| compound | case | functional | remark | result |
|---|---|---|---|---|
| dissociation of SiH3CH3* into SiH2CH3* and H* on Si-terminated hexagonal MoSi2(10-11) | - | rev-vdW-DF2 | not checked against measurements | reaction energy at infinite separation of the adsorbed species -1.01 eV |
| GaN(10-10), with one NH2 on each top Ga and one H on each top N | band of the Si-N stretch of NH bonded to Ga and Si (mixed with the skeletal bend at Si bonded to three C and N; one mode per cell) at the reacting site after the step N-H* + SiMe3(NMe2) → N-SiMe3* + HNMe2, 1.0 nm² cell | rev-vdW-DF2 | not checked against measurements; the product may have lower forms | IR intensity per cell from the dynamic dipole normal to the surface 100 km/mol |